DFT results

Ge1 O8 Si2 Sn1 in No. 12 was studied in GGA-PBEsol, where its calculated smallest direct gap equals 2.555 eV.